First-principles data

With r2SCAN meta-GGA, we obtain for Na3Sc2PaS6 (C2/m) a Vzz at the Sc nucleus of 0.06 ×10²¹ V/m², a η of the EFG at Sc of 0.52, a magnitude of the Sc quadrupole coupling constant of 0.340 MHz and a highest NQR transition frequency for Sc of 0.071 MHz.